Compound & Space group & Method & Remark & Onset of direct absorption at 1 per μm [eV] & Calculated onset above band gap [eV] & Onset of direct absorption at 10 per μm [eV] & Direct absorption at 589 nm [per μm] & Efficiency of an ideal solar cell 0.5 μm thick by direct absorption [%] \\
\hline
ordered MgSe0.75S0.25 & R3m & r²SCAN+rVV10 shifted to the HSE06 gap & - & 3.74 & 0.05 & 4.91 & 0.00 & 0.4 \\
C10H12Cu2N10O2 & P21/c & r²SCAN+rVV10 shifted to the HSE06 gap & - & 4.02 & 0.03 & 4.02 & 0.00 & 0.0 \\
C6H12O2 & P-1 & r²SCAN+rVV10 shifted to the HSE06 gap & - & 7.19 & 0.06 & 7.85 & 0.00 & 0.0 \\
TlY(SO4)2 & P-3m1 & r²SCAN shifted to the HSE06 gap+SOC & - & 6.57 & 0.24 & 6.86 & 0.00 & 0.0 \\
KLiBe2Cl6 & R-3 & r²SCAN+rVV10 shifted to the HSE06 gap & - & 7.34 & 0.07 & 7.76 & 0.00 & 0.0 \\
LiPbRhF6 & P-31c & r²SCAN shifted to the HSE06 gap & - & 4.07 & 0.08 & 4.32 & 0.00 & 0.0 \\
CuZnSnO4 & Imma & r²SCAN shifted to the HSE06 gap & - & 3.17 & 0.22 & 3.57 & 0.00 & 2.9 \\
ordered Ge0.5Si0.5S2 & I-4 & r²SCAN shifted to the HSE06 gap & - & 3.90 & 0.32 & 4.10 & 0.00 & 0.1 \\
C6H18Mn2O16 & P-1 & r²SCAN+U+rVV10 shifted to the HSE06 gap & - & 5.08 & 0.15 & 6.42 & 0.00 & 0.0 \\
Ag2NiScF7 & Imm2 & r²SCAN+U shifted to the HSE06 gap & - & 5.10 & 1.10 & 6.52 & 0.00 & 0.0 \\
CsCaTmCl6 & P312 & r²SCAN+rVV10 shifted to the HSE06 gap & 4f levels left out & 7.23 & 0.06 & 7.35 & 0.00 & 0.0 \\
Ca2PbCl6 & P-31m & r²SCAN+rVV10 shifted to the HSE06 gap & - & 5.32 & 0.07 & 5.61 & 0.00 & 0.0 \\